DFT results

We ran DFT (r2SCAN) on tetragonal Cu₃PdSr₂Sb₄ in No. 115 and found that its strontium 4d density of states at the Fermi energy per eV per strontium atom is 0.24, its palladium 4d density of states at the Fermi energy per eV per palladium atom is 0.39, its copper 3d density of states at the Fermi energy per eV per copper atom is 0.13, its antimony 5s density of states at the Fermi energy per eV per antimony atom is 0.034 and its antimony 5p density of states at the Fermi energy per eV per antimony atom is 0.49. When monoclinic PdBF₅ in No. 15 is calculated with r2SCAN+rVV10, the energy spacing of the two uppermost valence bands is 0.00 eV. When tetragonal Ga₄PdBa₄ in No. 137 is calculated with DFT (r2SCAN), the absolute value of the nuclear quadrupole coupling constant of gallium is 12.0 MHz and the maximum gallium nuclear quadrupole resonance (NQR) frequency is 6.07 MHz. We ran DFT (r2SCAN) on orthorhombic Zn₉Pt₂Ca₃ in No. 71 and found that its unscreened Drude plasma energy is 4.63 eV, its smallest principal Drude plasma energy ħω_p is 4.01 eV, its position of the lowest plasmon resonance is 12.15 eV, its localized surface plasmon resonance quality factor −ε_1/ε_2 at 633 nm is 0.99, its solar energy absorption of an opaque layer is 28 % and its daylight transmission at 10 nm thickness is 32 %. We ran r2SCAN+U on AgNi2GaF8 in Cmmm and found that its largest sphere-integrated spin magnetic moment is 1.75 μB. We ran DFT (r2SCAN) on orthorhombic AuGeTe in No. 29 and found that its plasma frequency is 3.86 eV, its rms electron group velocity at E_F is 5.34 ×10⁵ m/s, its ρ_0 × λ is 19.3 ×10⁻¹⁶ Ω m², its smallest principal plasma frequency is 3.59 eV, its plasma frequency along the direction where it is highest is 4.03 eV and its product of bulk resistivity and mean free path (ρ_0λ) along the optimal axis is 18.1 ×10⁻¹⁶ Ω m². When Ba5InGe2 in I4/mcm is calculated with DFT (r2SCAN), the density of electronic states at ε_F is 0.42 per eV per atom. When monoclinic Hg₂Li₂TeO₆ in No. 12 is calculated with DFT (r2SCAN), the volume is 13.3 Å3/atom.